Computed values

Formula & System & Functional & Remark & Result \\
\hline
Si–O bond cleavage in Si(OH)F₂-OSiH₃ (SiO₂ cluster model) by HO₂⁻ in aqueous solution with the anion's O–O bond left intact & 1 M etchant, 3 more waters treated explicitly, associative channel & LC-ωPBE-D3(BJ)/SMD//B3LYP-D4 & this method missed its lab check & ΔG(separated reactants → reactant complex) at 25 °C -37.1 kJ mol⁻¹; Gibbs free energy of the first transition state (Si-O bond formation) relative to the separated reactants at 25 °C 13.4 kJ mol⁻¹; ΔG of the first intermediate (adduct) vs. separated reactants at 25 °C -33.4 kJ mol⁻¹; Gibbs energy of the Si–O bond-forming transition state (TS2) at 25 °C measured from the reactants at infinite separation -0.3 kJ mol⁻¹; Gibbs free energy of the second intermediate (adduct) relative to the separated reactants at 25 °C -4.3 kJ mol⁻¹; Gibbs free energy change at 25 °C from the separated reactants to the third transition state (2 H transfers) 32.3 kJ mol⁻¹ \\
the aqueous cleavage of the Ga-O bond of [Ga(OH)3-OSi(OH)3]⁻ (a cluster model of a silicate of Ga) by H3PO4 & 3 further explicit waters, etchant at 1 mol/L, a path on which the metal first binds the new group & ωB97M-V/C-PCM//B3LYP-D4 & this method missed its lab check; includes the metal's uptake of water; the metal may hold too few waters; forms with a further bridge, which can be much lower, were left out & ΔG(separated reactants → reactant complex) at 25 °C -30.5 kJ mol⁻¹; Gibbs free energy of the first transition state (Ga-O bond formation) relative to the separated reactants at 25 °C -1.3 kJ mol⁻¹; free energy of intermediate 1 (bond not yet cleaved, new ligand other than water bound to the metal) at 25 °C with respect to the separated reactants -55.0 kJ mol⁻¹; ΔG‡(TS2, H transfer) measured from the separated reactants at 25 °C -12.3 kJ mol⁻¹; G_rel of intermediate 2 after coordination of a new non-water ligand to the metal and before bond cleavage (25 °C, reference: separated reactants) -21.2 kJ mol⁻¹; relative Gibbs energy of the post-reaction complex (25 °C, separated reactants as zero) -28.0 kJ mol⁻¹ \\
aqueous reaction Si(OSiH₃)₂(OH)-CH₃ + H2O (Si–C cleavage, low-k organosilicate cluster model) & +3 explicit H2O, pure H2O, associative & r2SCAN-D4/SMD//B3LYP-D4 & this method missed its lab check & ΔG(separated reactants → reactant complex) at 25 °C 11.7 kJ mol⁻¹; Gibbs free energy of the first transition state (Si-O bond formation and 2 H transfers) relative to the separated reactants at 25 °C 95.7 kJ mol⁻¹; G_rel of the intermediate (adduct, 25 °C, separated reactants as reference) 96.5 kJ mol⁻¹; ΔG‡(TS2) with respect to the separated reactants for Si–C scission with H transfer at 25 °C 183.9 kJ mol⁻¹; relative Gibbs energy of the post-reaction complex (25 °C, separated reactants as zero) -76.0 kJ mol⁻¹ \\
reaction of the F⁻ anion with Si(OH)₃–NHCH₃ (model compound for SiCN) that cleaves the Si–N linkage in water & 1 M etchant, 3 more waters treated explicitly, associative channel & ωB97M-V/SMD//B3LYP-D4 & this method missed its lab check & ΔG(separated reactants → reactant complex) at 25 °C 26.3 kJ mol⁻¹; Gibbs free energy of the first transition state (Si-F bond formation) relative to the separated reactants at 25 °C 39.8 kJ mol⁻¹; ΔG of the first intermediate (adduct) vs. separated reactants at 25 °C 35.6 kJ mol⁻¹; ΔG‡(TS2, H transfer) measured from the separated reactants at 25 °C 41.2 kJ mol⁻¹; Gibbs free energy of the second intermediate (adduct) relative to the separated reactants at 25 °C 19.8 kJ mol⁻¹; Gibbs energy ΔG of transition state 3 (hydrogen transfer step) with respect to infinitely separated reactants at 25 °C 23.5 kJ mol⁻¹ \\
the aqueous oxidation of the Si-Ge bond of Si(GeH3)2(OH)-GeH3 (a cluster model of SiGe) by HO2⁻ & 3 further explicit waters, etchant at 1 mol/L, multistep oxidation & LC-ωPBE-D3(BJ)/SMD//B3LYP-D4 & this method missed its lab check & ΔG(separated reactants → reactant complex) at 25 °C -15.0 kJ mol⁻¹; Gibbs free energy of the first transition state (Si-O bond formation) relative to the separated reactants at 25 °C 29.0 kJ mol⁻¹; G_rel of the intermediate (adduct, 25 °C, separated reactants as reference) 17.5 kJ mol⁻¹; TS2 free energy at 25 °C referenced to infinitely separated reactants (Ge-O bond making, Si-Ge and O-O bond breaking, H transfer) 42.5 kJ mol⁻¹; relative Gibbs energy of the post-reaction complex (25 °C, separated reactants as zero) -440.8 kJ mol⁻¹ \\
Si–O bond rupture in Si(OH)₂F-OH on reaction with HF in aqueous medium & 1 M etchant, 3 more waters treated explicitly, associative channel & ωB97M-V/SMD//B3LYP-D4 & this method missed its lab check & ΔG(separated reactants → reactant complex) at 25 °C 16.4 kJ mol⁻¹; Gibbs free energy of the first transition state (Si-F bond formation and 2 H transfers) relative to the separated reactants at 25 °C 39.7 kJ mol⁻¹; ΔG of the first intermediate (adduct) vs. separated reactants at 25 °C 23.2 kJ mol⁻¹; Gibbs free energy of the second intermediate (adduct) relative to the separated reactants at 25 °C 12.4 kJ mol⁻¹; free energy at 25 °C of the third activated complex (cleavage of the Si-O bond) with the separated reactants taken as zero 17.4 kJ mol⁻¹; relative Gibbs energy of the post-reaction complex (25 °C, separated reactants as zero) 0.2 kJ mol⁻¹ \\
aqueous cleavage of the B-O bond of [B(OH)F2-OSiH3]⁻ (a cluster model of borosilicate glass) by acid hydrolysis with H3O⁺ & 3 extra explicit H2O, [etchant] = 1 M, dissociative mechanism & PBE0-D3(BJ)/SMD//B3LYP-D4 & this method missed its lab check & ΔG(separated reactants → reactant complex) at 25 °C -0.6 kJ mol⁻¹; Gibbs energy of the first transition state relative to the separated reactants (B-O breaks, 25 °C) 52.5 kJ/mol; relative Gibbs free energy of the intermediate at 25 °C (bond broken and not replaced, separated reactants = 0) 45.9 kJ mol⁻¹; relative Gibbs energy of the post-reaction complex (25 °C, separated reactants as zero) 8.0 kJ mol⁻¹ \\
the aqueous cleavage of the Ge-Ge bond of GeH2(GeH3)-GeH3 (a cluster model of germanium) by F⁻ with NH4⁺ & 3 further explicit waters, etchant at 1 mol/L, its parts already together, direct path with no adduct & ωB97M-V/SMD//B3LYP-D4 & this method missed its lab check & ΔG(separated reactants → reactant complex) at 25 °C 23.8 kJ mol⁻¹; Gibbs energy of the first intermediate relative to the separated reactants (with the bond broken and a new group on the center, 25 °C) 135.5 kJ/mol; relative Gibbs energy ΔG of INT2 (bond cleaved, incoming group bound to the central atom, 25 °C, separated reactants as zero) 135.4 kJ mol⁻¹; Gibbs energy ΔG of transition state 3 (hydrogen transfer step) with respect to infinitely separated reactants at 25 °C 154.2 kJ mol⁻¹; relative Gibbs energy of the post-reaction complex (25 °C, separated reactants as zero) 65.6 kJ mol⁻¹ \\
aqueous cleavage of the Si-Si bond of Si(OSiH3)2(SiH3)-SiH3 (a cluster model of silicon under its native oxide) by F⁻ & 1 M etchant, 3 more waters treated explicitly, associative channel & r2SCAN-D4/SMD//B3LYP-D4 & this method missed its lab check & ΔG(separated reactants → reactant complex) at 25 °C 24.6 kJ mol⁻¹; ΔG of the first intermediate (adduct) vs. separated reactants at 25 °C 27.3 kJ mol⁻¹; relative Gibbs energy of TS2 (Si-Si cleavage, 25 °C, separated reactants = 0) 52.3 kJ mol⁻¹; relative Gibbs energy ΔG of INT2 (bond cleaved, incoming group bound to the central atom, 25 °C, separated reactants as zero) 46.7 kJ mol⁻¹; Gibbs energy ΔG of transition state 3 (hydrogen transfer step) with respect to infinitely separated reactants at 25 °C 51.2 kJ mol⁻¹; relative Gibbs energy of the post-reaction complex (25 °C, separated reactants as zero) -83.4 kJ mol⁻¹ \\
reaction Si(OH)₃-OHf(OH)₃ + HF (aqueous Si–O cleavage, Hf silicate cluster model) & 1 M etchant, 3 more waters treated explicitly, associative channel & r2SCAN-D4/SMD//B3LYP-D4 & this method missed its lab check; includes the metal's uptake of water; the metal may hold too few waters; forms with a further bridge, which can be much lower, were left out & ΔG(separated reactants → reactant complex) at 25 °C -62.3 kJ mol⁻¹; Gibbs free energy of the first transition state (Si-F bond formation) relative to the separated reactants at 25 °C -20.0 kJ mol⁻¹; ΔG of the first intermediate (adduct) vs. separated reactants at 25 °C -28.4 kJ mol⁻¹; TS2 free energy vs. free reactants (2 H transfers, 25 °C) -8.6 kJ mol⁻¹; Gibbs free energy of the second intermediate (adduct) relative to the separated reactants at 25 °C -39.5 kJ mol⁻¹; free energy at 25 °C of the third activated complex (cleavage of the Si-O bond) with the separated reactants taken as zero -13.2 kJ mol⁻¹ \\
cleavage of the Ga–As bond by aqueous OH⁻ in the Ga(OH)₂(H₂O)-AsH₂ cluster model of GaAs & with 2 extra water molecules treated explicitly, 1 mol L⁻¹ etchant, via hydrolysis & ωB97M-V/SMD//B3LYP-D4 & this method missed its lab check; includes the metal's uptake of water; the metal may hold too few waters & ΔG(separated reactants → reactant complex) at 25 °C -56.6 kJ mol⁻¹; ΔG‡ of the first step (concerted Ga–O formation and Ga–As cleavage) measured from the separated reactants at 25 °C 32.0 kJ mol⁻¹; Gibbs energy of the intermediate relative to the separated reactants (with the bond broken and no new group other than water on the metal, 25 °C) 15.9 kJ/mol; ΔG‡(TS2, H transfer) measured from the separated reactants at 25 °C 17.9 kJ mol⁻¹; relative Gibbs energy of the post-reaction complex (25 °C, separated reactants as zero) -55.4 kJ mol⁻¹ \\
aqueous Si(OH)F₂-CH₂SiH₃ + H₃O⁺ acid hydrolysis reaction (Si–C cleavage, cluster model of SiC or SiCO) & 1 M etchant, 3 more waters treated explicitly, associative channel & ωB97M-V/C-PCM//B3LYP-D4 & this method missed its lab check; probably too high, as the hydronium must stay beside the bond & ΔG(separated reactants → reactant complex) at 25 °C 41.2 kJ mol⁻¹; Gibbs free energy of the first transition state (Si-O bond formation) relative to the separated reactants at 25 °C 68.1 kJ mol⁻¹; Gibbs free energy of TS2 (Si–C bond cleavage with 3 H transfers) relative to the separated reactants at 25 °C 198.1 kJ mol⁻¹; relative Gibbs energy of the post-reaction complex (25 °C, separated reactants as zero) -21.9 kJ mol⁻¹ \\
reaction of aqueous H₃PO₄ with Si(SiH₃)₃-H (a cluster model of silicon) that breaks the Si-H bond & direct reaction in 1 M etchant without forming an adduct, 3 extra explicit solvent waters & ωB97M-V/SMD//B3LYP-D4 & this method missed its lab check & ΔG(separated reactants → reactant complex) at 25 °C 24.8 kJ mol⁻¹; free energy change at 25 °C from the separate reactants to the transition state for Si-O bond making, Si-H bond breaking and 2 H transfers 117.6 kJ mol⁻¹; relative Gibbs energy of the post-reaction complex (25 °C, separated reactants as zero) -19.5 kJ mol⁻¹ \\
H₃O⁺-assisted hydrolysis of Si(CH₃)₂(OH)–CH₃ (a cluster mimicking low-k organosilica) at the Si–C bond in water & 3 extra explicit H2O, [etchant] = 1 M, dissociative mechanism & LC-ωPBE-D3(BJ)/SMD//B3LYP-D4 & this method missed its lab check; probably too high, as the hydronium must stay beside the bond & ΔG(separated reactants → reactant complex) at 25 °C 29.5 kJ mol⁻¹; Gibbs energy of the first transition state relative to the separated reactants (Si-C breaks and 2 H transfers, 25 °C) 160.1 kJ/mol; Gibbs energy of the first intermediate relative to the separated reactants (with the bond broken and nothing in its place, 25 °C) 124.6 kJ/mol; Gibbs free energy of the second intermediate (bond cleaved, nothing in its place) relative to the separated reactants at 25 °C 124.5 kJ mol⁻¹; relative Gibbs energy of the post-reaction complex (25 °C, separated reactants as zero) -62.9 kJ mol⁻¹ \\
Mo–O bond cleavage in MoO₂(OH)-OMoO₂OH (a cluster model of MoO₃) by HF in aqueous solution & 3 additional explicit waters, etchant concentration 1 mol/L, via initial coordination of the entering group to the metal & LC-ωPBE-D3(BJ)/SMD//B3LYP-D4 & this method missed its lab check; includes the metal's uptake of water; the metal may hold too few waters; forms with a further bridge, which can be much lower, were left out & ΔG(separated reactants → reactant complex) at 25 °C 20.2 kJ mol⁻¹; activation free energy ΔG‡ from the isolated reactants to TS1 at 25 °C (H transfer with formation of the Mo-F bond) 28.2 kJ mol⁻¹; free energy at 25 °C of the intermediate with the bond unbroken and a new non-aqua ligand on the metal centre, relative to the isolated reactants -23.1 kJ mol⁻¹; ΔG_TS2 relative to the free reactants (Mo-O breaking, T = 25 °C) 38.4 kJ mol⁻¹; relative Gibbs energy of the post-reaction complex (25 °C, separated reactants as zero) 19.6 kJ mol⁻¹ \\
wet-etch step in which aqueous H₂O₂ breaks the Ge-O bond of the GeO₂ cluster model Ge(OH)₃-OGeH₃ while keeping its own O-O bond & 1 M etchant, 3 more waters treated explicitly, associative channel & LC-ωPBE-D3(BJ)/SMD//B3LYP-D4 & this method missed its lab check & ΔG(separated reactants → reactant complex) at 25 °C 21.6 kJ mol⁻¹; ΔG of the first intermediate (adduct) vs. separated reactants at 25 °C 52.1 kJ mol⁻¹; ΔG‡(TS2, H transfer) measured from the separated reactants at 25 °C 58.9 kJ mol⁻¹; Gibbs free energy of the second intermediate (adduct) relative to the separated reactants at 25 °C 58.1 kJ mol⁻¹; relative free energy ΔG of the adduct INT3 at 25 °C with the separated reactants as reference 45.1 kJ mol⁻¹; ΔG‡ of TS4 (Ge–O bond scission) measured from the separated reactants at 25 °C 54.6 kJ mol⁻¹ \\
the aqueous cleavage of the Ti-N bond of Ti(OH)3-NHTi(OH)3 (a cluster model of the oxidised surface of a nitride of Ti) by F⁻ & 3 further explicit waters, etchant at 1 mol/L, a path on which the metal first binds the new group & r2SCAN-D4/SMD//B3LYP-D4 & this method missed its lab check; includes the metal's uptake of water; the metal may hold too few waters; forms with a further bridge, which can be much lower, were left out & ΔG(separated reactants → reactant complex) at 25 °C -22.9 kJ mol⁻¹; Gibbs free energy of the first transition state (Ti-F bond formation) relative to the separated reactants at 25 °C -15.1 kJ mol⁻¹; free energy at 25 °C of the intermediate with the bond unbroken and a new non-aqua ligand on the metal centre, relative to the isolated reactants -48.4 kJ mol⁻¹; ΔG_TS2 relative to the free reactants (Ti-N breaking, T = 25 °C) -32.3 kJ mol⁻¹; relative Gibbs energy of the post-reaction complex (25 °C, separated reactants as zero) -88.1 kJ mol⁻¹ \\
borosilicate glass B-O scission by H₂PO₄⁻ (aqueous, cluster model B(OH)₂-OSi(OH)₃) & 1 M etchant, 3 more waters treated explicitly, associative channel & PBE0-D3(BJ)/SMD//B3LYP-D4 & this method missed its lab check & ΔG(separated reactants → reactant complex) at 25 °C -12.5 kJ mol⁻¹; Gibbs free energy of the first transition state (B-O bond formation) relative to the separated reactants at 25 °C 18.9 kJ mol⁻¹; ΔG of the first intermediate (adduct) vs. separated reactants at 25 °C 6.5 kJ mol⁻¹; Gibbs free energy of the second intermediate (adduct) relative to the separated reactants at 25 °C 31.9 kJ mol⁻¹; relative Gibbs energy of the post-reaction complex (25 °C, separated reactants as zero) -0.1 kJ mol⁻¹ \\
OH⁻-induced Si–Si bond breaking in SiH(OSiH₃)₂–SiH₃ in water (cluster model for native silicon oxide) & 1 M etchant, 3 more waters treated explicitly, associative channel & ωB97M-V/C-PCM//B3LYP-D4 & this method missed its lab check & ΔG(separated reactants → reactant complex) at 25 °C 47.1 kJ mol⁻¹; ΔG of the first intermediate (adduct) vs. separated reactants at 25 °C -5.6 kJ mol⁻¹; relative Gibbs energy of TS2 (Si-Si cleavage, 25 °C, separated reactants = 0) 4.0 kJ mol⁻¹; relative Gibbs energy ΔG of INT2 (bond cleaved, incoming group bound to the central atom, 25 °C, separated reactants as zero) -26.1 kJ mol⁻¹; relative Gibbs energy of the post-reaction complex (25 °C, separated reactants as zero) -135.1 kJ mol⁻¹ \\
the aqueous cleavage of the Ga-P bond of Ga(OH)2(H2O)-PH2 (a cluster model of GaP) by water & 2 further explicit waters, in pure water, hydrolysis & LC-ωPBE-D3(BJ)/SMD//B3LYP-D4 & this method missed its lab check; includes the metal's uptake of water; the metal may hold too few waters & ΔG(separated reactants → reactant complex) at 25 °C -1.1 kJ mol⁻¹; relative Gibbs free energy of transition state 1 (H transfer, 25 °C, separated reactants = 0) 55.0 kJ mol⁻¹; G_INT − ΣG(isolated reactants) at 25 °C for the intact-bond intermediate with nothing new on the metal apart from water 13.5 kJ mol⁻¹; relative Gibbs energy of the post-reaction complex (25 °C, separated reactants as zero) -7.0 kJ mol⁻¹ \\
SiH(OH)-Si bond cleavage on model Si(100) (edge of a Si10 cage, H caps, etchant: F⁻, solvent: water) & 1 M etchant, 3 more waters treated explicitly, associative channel & ωB97M-V/SMD//B3LYP-D4 & this method missed its lab check & ΔG(separated reactants → reactant complex) at 25 °C 18.5 kJ mol⁻¹; Gibbs free energy of the first transition state (Si-F bond formation) relative to the separated reactants at 25 °C 44.6 kJ mol⁻¹; ΔG of the first intermediate (adduct) vs. separated reactants at 25 °C 25.2 kJ mol⁻¹; relative Gibbs energy ΔG of INT2 (bond cleaved, incoming group bound to the central atom, 25 °C, separated reactants as zero) 30.0 kJ mol⁻¹; Gibbs energy ΔG of transition state 3 (hydrogen transfer step) with respect to infinitely separated reactants at 25 °C 42.3 kJ mol⁻¹; relative Gibbs energy of the post-reaction complex (25 °C, separated reactants as zero) -41.5 kJ mol⁻¹ \\
Si nitride Si-N bond cleavage by H₂PO₄⁻ (Si(NHSiH₃)₂F-NHSiH₃ cluster, aqueous phase) & 1 M etchant, 3 more waters treated explicitly, associative channel & PBE0-D3(BJ)/SMD//B3LYP-D4 & this method missed its lab check & ΔG(separated reactants → reactant complex) at 25 °C 14.8 kJ mol⁻¹; Gibbs free energy of the first transition state (Si-O bond formation) relative to the separated reactants at 25 °C 39.1 kJ mol⁻¹; ΔG of the first intermediate (adduct) vs. separated reactants at 25 °C 19.5 kJ mol⁻¹; ΔG‡(TS2, H transfer) measured from the separated reactants at 25 °C 27.5 kJ mol⁻¹; Gibbs free energy of the second intermediate (adduct) relative to the separated reactants at 25 °C 4.2 kJ mol⁻¹; free energy at 25 °C of the third activated complex (cleavage of the Si-N bond) with the separated reactants taken as zero 7.1 kJ mol⁻¹ \\
Si-O bond-breaking step in the wet etch of Si(OH)₃-OSn(OH)₃ (cluster model of Sn silicate) by aqueous F⁻ & 1 M etchant, 3 more waters treated explicitly, associative channel & ωB97M-V/SMD//B3LYP-D4 & this method missed its lab check; includes the metal's uptake of water; the metal may hold too few waters; forms with a further bridge, which can be much lower, were left out & ΔG(separated reactants → reactant complex) at 25 °C -54.7 kJ mol⁻¹; Gibbs free energy of the first transition state (Si-F bond formation) relative to the separated reactants at 25 °C -6.6 kJ mol⁻¹; ΔG of the first intermediate (adduct) vs. separated reactants at 25 °C -9.1 kJ mol⁻¹; TS2 free energy vs. free reactants (2 H transfers, 25 °C) 6.3 kJ mol⁻¹; Gibbs free energy of the second intermediate (adduct) relative to the separated reactants at 25 °C -32.5 kJ mol⁻¹; free energy at 25 °C of the third activated complex (cleavage of the Si-O bond) with the separated reactants taken as zero -21.5 kJ mol⁻¹ \\
wet-etch step in which aqueous H₂O₂ breaks the Al-O bond of the Al₂O₃ cluster model AlF₂(H₂O)-OAl(OH)₂(H₂O) while keeping its own O-O bond & 3 additional explicit waters, etchant concentration 1 mol/L, via initial coordination of the entering group to the metal & PBE0-D3(BJ)/SMD//B3LYP-D4 & this method missed its lab check; includes the metal's uptake of water; the metal may hold too few waters; forms with a further bridge, which can be much lower, were left out & ΔG(separated reactants → reactant complex) at 25 °C -14.5 kJ mol⁻¹; Gibbs free energy of the first transition state (Al-O bond formation) relative to the separated reactants at 25 °C 4.1 kJ mol⁻¹; free energy of intermediate 1 (bond not yet cleaved, new ligand other than water bound to the metal) at 25 °C with respect to the separated reactants -1.7 kJ mol⁻¹; TS2 free energy vs. free reactants (2 H transfers, 25 °C) 4.6 kJ mol⁻¹; G_rel of intermediate 2 after coordination of a new non-water ligand to the metal and before bond cleavage (25 °C, reference: separated reactants) 4.6 kJ mol⁻¹; free energy at 25 °C of the third activated complex (cleavage of the Al-O bond) with the separated reactants taken as zero 34.0 kJ mol⁻¹ \\
Si–C bond cleavage in the SiC or SiCO cluster model Si(CH₂SiH₃)F₂-CH₂SiH₃ by F⁻ in aqueous solution & 1 M etchant, 3 more waters treated explicitly, associative channel & r2SCAN-D4/SMD//B3LYP-D4 & this method missed its lab check & ΔG(separated reactants → reactant complex) at 25 °C 31.0 kJ mol⁻¹; Gibbs free energy of the first transition state (Si-F bond formation) relative to the separated reactants at 25 °C 35.5 kJ mol⁻¹; G_rel of the intermediate (adduct, 25 °C, separated reactants as reference) 18.4 kJ mol⁻¹; Gibbs energy of the second transition state relative to the separated reactants (Si-O forms, Si-C breaks and H transfer, 25 °C) 146.2 kJ/mol; relative Gibbs energy of the post-reaction complex (25 °C, separated reactants as zero) -77.2 kJ mol⁻¹ \\
Ga–Sb bond cleavage in GaCl₂(H₂O)-SbH₂ (a cluster model of GaSb) by HCl in aqueous solution & with 3 extra waters treated explicitly, 1 mol L⁻¹ preassembled etchant, metal first coordinates the incoming group & LC-ωPBE-D3(BJ)/SMD//B3LYP-D4 & this method missed its lab check; includes the metal's uptake of water; the metal may hold too few waters & ΔG(separated reactants → reactant complex) at 25 °C 5.9 kJ mol⁻¹; ΔG‡ of the first step (concerted Ga–Cl formation and Ga–O cleavage) measured from the separated reactants at 25 °C 38.7 kJ mol⁻¹; free energy of intermediate 1 (bond not yet cleaved, new ligand other than water bound to the metal) at 25 °C with respect to the separated reactants -14.7 kJ mol⁻¹; ΔG‡(TS2, H transfer) measured from the separated reactants at 25 °C 40.1 kJ mol⁻¹; G_rel of intermediate 2 after coordination of a new non-water ligand to the metal and before bond cleavage (25 °C, reference: separated reactants) 7.3 kJ mol⁻¹; free energy at 25 °C of the third activated complex (cleavage of the Ga-Sb bond) with the separated reactants taken as zero 34.9 kJ mol⁻¹ \\
cleavage of the Si–O bond by aqueous H₂PO₄⁻ in the Si(OH)₃-OSi(OH)₃ cluster model of SiO₂ & 1 M etchant, 3 more waters treated explicitly, associative channel & r2SCAN-D4/SMD//B3LYP-D4 & this method missed its lab check & ΔG(separated reactants → reactant complex) at 25 °C -20.6 kJ mol⁻¹; Gibbs free energy of the first transition state (Si-O bond formation) relative to the separated reactants at 25 °C 36.4 kJ mol⁻¹; G_rel of the intermediate (adduct, 25 °C, separated reactants as reference) 27.1 kJ mol⁻¹; Gibbs free energy of TS2 (Si–O bond cleavage with H transfer) relative to the separated reactants at 25 °C 44.0 kJ mol⁻¹; relative Gibbs energy of the post-reaction complex (25 °C, separated reactants as zero) -14.3 kJ mol⁻¹ \\
HF₂⁻-mediated Al–N bond breaking with NH₄⁺ participation in the AlN model compound Al(OH)₂(H₂O)-NHAl(OH)₂(H₂O) in water & with 3 extra waters treated explicitly, 1 mol L⁻¹ preassembled etchant, metal first coordinates the incoming group & ωB97M-V/C-PCM//B3LYP-D4 & this method missed its lab check; includes the metal's uptake of water; the metal may hold too few waters; forms with a further bridge, which can be much lower, were left out & ΔG(separated reactants → reactant complex) at 25 °C -5.8 kJ mol⁻¹; activation free energy ΔG‡ from the isolated reactants to TS1 at 25 °C (H transfer with formation of the Al-F bond) 23.0 kJ mol⁻¹; free energy of intermediate 1 (bond not yet cleaved, new ligand other than water bound to the metal) at 25 °C with respect to the separated reactants -36.6 kJ mol⁻¹; Gibbs energy of the Al–F bond-forming transition state (TS2) at 25 °C measured from the reactants at infinite separation -16.4 kJ mol⁻¹; G_rel of intermediate 2 after coordination of a new non-water ligand to the metal and before bond cleavage (25 °C, reference: separated reactants) -72.3 kJ mol⁻¹; free energy at 25 °C of the third activated complex (cleavage of the Al-N bond) with the separated reactants taken as zero -39.6 kJ mol⁻¹ \\
the aqueous oxidation of the Ge-Ge bond of Ge(GeH3)2(OH)-GeH3 (a cluster model of germanium) by HO2⁻ & 3 further explicit waters, etchant at 1 mol/L, one-step oxidation & r2SCAN-D4/SMD//B3LYP-D4 & this method missed its lab check & ΔG(separated reactants → reactant complex) at 25 °C -2.1 kJ mol⁻¹; Gibbs energy of the transition state relative to the separated reactants (2 Ge-O bonds form, Ge-Ge breaks, O-O breaks and H transfer, 25 °C) 37.1 kJ/mol; relative Gibbs energy of the post-reaction complex (25 °C, separated reactants as zero) -348.5 kJ mol⁻¹ \\
splitting of the Si–Si bond of the Si model cluster Si(SiH₃)F₂-SiH₃ by HF acting with HCl under aqueous conditions & explicit solvation by 3 extra waters, 1 molar etchant in preassociated form, associative channel & ωB97M-V/C-PCM//B3LYP-D4 & this method missed its lab check & ΔG(separated reactants → reactant complex) at 25 °C 29.2 kJ mol⁻¹; activation free energy ΔG‡ from the isolated reactants to TS1 at 25 °C (H transfer with formation of the Si-F bond) 54.0 kJ mol⁻¹; G_rel of the intermediate (adduct, 25 °C, separated reactants as reference) 56.0 kJ mol⁻¹; G(TS2) − G(separated reactants) for Si–Si cleavage with H transfer at 25 °C 129.6 kJ mol⁻¹; relative Gibbs energy of the post-reaction complex (25 °C, separated reactants as zero) -98.9 kJ mol⁻¹ \\
the aqueous cleavage of the Si-N bond of Si(NHSiH3)2(NH2)-NH2 (a cluster model of silicon nitride) by OH⁻ & 3 further explicit waters, etchant at 1 mol/L, associative path & DLPNO-CCSD(T)/CBS//B3LYP-D4 plus ωB97M-V/SMD solvation & this method missed its lab check & ΔG(separated reactants → reactant complex) at 25 °C 34.0 kJ mol⁻¹; Gibbs free energy of the first transition state (Si-O bond formation) relative to the separated reactants at 25 °C 65.9 kJ mol⁻¹; ΔG of the first intermediate (adduct) vs. separated reactants at 25 °C 41.3 kJ mol⁻¹; Gibbs free energy of the second intermediate (adduct) relative to the separated reactants at 25 °C 17.8 kJ mol⁻¹; relative Gibbs energy of the post-reaction complex (25 °C, separated reactants as zero) -39.2 kJ mol⁻¹ \\
Ge–Ge bond cleavage in GeH₂(GeH₃)-GeH₃ (Ge cluster model) by H2O, assisted by NH₃, in aqueous solution & direct reaction in 1 M etchant without forming an adduct, 3 extra explicit solvent waters & ωB97M-V/C-PCM//B3LYP-D4 & this method missed its lab check & ΔG(separated reactants → reactant complex) at 25 °C 45.1 kJ mol⁻¹; intermediate free energy referenced to the free reactants (bond broken, entering group bonded to the centre, 25 °C) 124.7 kJ mol⁻¹; ΔG‡(TS2, H transfer) measured from the separated reactants at 25 °C 148.2 kJ mol⁻¹; relative Gibbs energy of the post-reaction complex (25 °C, separated reactants as zero) 50.2 kJ mol⁻¹ \\